rhombohedral Y2Fe12Co5 (R-3m) by r2SCAN+SOC => magnetocrystalline anisotropy energy per unit volume -0.014 MJ/m³, magnetic anisotropy energy (MAE) -0.0014 meV per magnetic atom
hexagonal Fe7Ge4 (P-6m2) by r2SCAN+SOC => magnetocrystalline anisotropy energy per unit volume -0.28 MJ/m³, magnetic anisotropy energy (MAE) -0.036 meV per magnetic atom
tetragonal K2MnBr5 (I4mm) by r2SCAN+SOC => magnetocrystalline anisotropy energy per unit volume -0.032 MJ/m³, magnetic anisotropy energy (MAE) -0.052 meV per magnetic atom
tetragonal LaFeRuGe2 (I-4m2) by r2SCAN+SOC => magnetocrystalline anisotropy energy per unit volume 0.18 MJ/m³, magnetic anisotropy energy (MAE) 0.10 meV per magnetic atom
orthorhombic Cr2PtN (Pmmn) by r2SCAN+SOC => magnetocrystalline anisotropy energy per unit volume 4.95 MJ/m³, magnetic anisotropy energy (MAE) 0.72 meV per magnetic atom
V4Fe3Co (P4/mmm) by r2SCAN+SOC => magnetocrystalline anisotropy energy per unit volume -0.024 MJ/m³, magnetic anisotropy energy (MAE) -0.0018 meV per magnetic atom
tetragonal Sc2MgMn (P4/mmm) by r2SCAN+SOC => magnetocrystalline anisotropy energy per unit volume -0.13 MJ/m³, magnetic anisotropy energy (MAE) -0.071 meV per magnetic atom
cubic Mn2FeRu (F-43m) by r2SCAN+SOC => magnetocrystalline anisotropy energy per unit volume -0.89 MJ/m³, magnetic anisotropy energy (MAE) -0.10 meV per magnetic atom